First-principles data

Calculations on the initial uptake of HfCl4 after the inhibitor bis(dimethylamino)dimethylsilane (100 Pa; a layer with a one-molecule gap in each cell wherever it stays) on bare Cu(111) versus β-Si3N4(0001) with 6.0 OH and 6.0 NH per nm² (precursor pressure at the surface 10 Pa) with transition-state theory on r2SCAN+rVV10 (no better than guessing on published processes) (remark: this method missed its lab check on sticking probabilities; first steps on ideal surfaces, not a film's selectivity; the limits are for a further step that takes 1 s or no time; the slab has a lower form; this approach missed its lab check on selectivity; uptake on hydroxylated Si3N4 is rough) yield a lower limit of log10 of the uptake rate on Cu(111) over that on hydroxylated Si3N4 (150 °C) of -3.0, a lower limit of log10 of the uptake rate on Cu(111) over that on hydroxylated Si3N4 (250 °C) of -5.5, a lower limit of log10 of the uptake rate on Cu(111) over that on hydroxylated Si3N4 (350 °C) of -3.3, a upper limit of log10 of the uptake rate on Cu(111) over that on hydroxylated Si3N4 (150 °C) of 0.0, a upper limit of log10 of the uptake rate on Cu(111) over that on hydroxylated Si3N4 (250 °C) of 3.7 and a upper limit of log10 of the uptake rate on Cu(111) over that on hydroxylated Si3N4 (350 °C) of 3.9.